Calculated properties

1. Si dangling bond (backed by two N and one O) with P in place of the Si near the interface of Si4O5N2 on Si(001), a-Si4O5N2 side of interface 1, d = 4.1 Å: HSE06 hybrid DFT (remark: one site in one model; one charge is only metastable; includes a wider rearrangement of the stack; this method missed its lab check) transition level above valence band of Si (0/-1) 2.26 eV
2. near-interface P–H complex (P on the Si site) in SiO2/Si(001), depth in Si = 3.7 Å, relative to interface 1: TASK (remark: one site in one model; one charge is only metastable; the same calculation in HSE06 missed its lab check) transition level above valence band of Si (+2/0) -0.07 eV